DFT results

Task: estimate the DFT-r2SCAN result for La2EuSi2 [P4/mbm].
Answer: unscreened Drude plasma frequency ħω_p 1.79 eV, lowest volume plasmon energy Ep 12.72 eV, solar absorptivity of the opaque material 51 %, fraction of daylight transmitted by a 10-nm-thick film 29 %, spectral width of the hyperbolic regime 0.00 eV and average imaginary part of the interband relative permittivity (800–2500 nm) 23